DFT results

[ωB97X-D3(BJ)] transition state of the gas-phase protolysis MgCp2 + HCl → MgCpCl + CpH, on the singlet surface: H-C distance (forming bond) = 1.90 Å, H-C Mayer bond order (forming bond) = 0.10
[ωB97X-D3(BJ)] transition state of the gas-phase reaction Hf(CH3O)(MeCp)2(CH3) + B(OH)(OSiH3)2 → Hf(OB(OSiH3)2)(CH3O)(MeCp)2 + CH4, singlet path; second reactant: a molecular model of boron's hydroxyl; surface modeled: silica (remark: another of the model's groups binds in the highest saddle, which may lie too low): H-C distance (forming bond) = 1.44 Å, H-C Mayer bond order (forming bond) = 0.37